Crystal  System  Functional  Remark  Result
complex of one oxygen vacancy and 2 hydrogen atoms near the a-HfO2/a-InGaZn4O7 interface  0.6 Å into the a-InGaZn4O7 from interface 1  r2SCAN meta-GGA  one site in one model; the glass itself may hold the carrier; the passivant doesn't stay bonded at the defect; a nearby site is lower; a lower state of another sort isn't counted; the same calculation in HSE06 missed its lab check  defect level (+4/+2) above EV of a-InGaZn4O7 1.24 eV
oxygen interstitial close to the amorphous Al2O3/amorphous InGaZn4O7 interface  0.3 Å into the amorphous Al2O3 from interface 2, bonded to 1 Al + 1 O at charge 0, bonded to 2 Al + 1 Ga at charge -2  TASK  one site in one model; a metastable level in HSE06; not converged with the cell's size; the same calculation in HSE06 missed its lab check  defect level (0/-1) above EV of a-InGaZn4O7 0.67 eV; defect level (-1/-2) above EV of a-InGaZn4O7 0.45 eV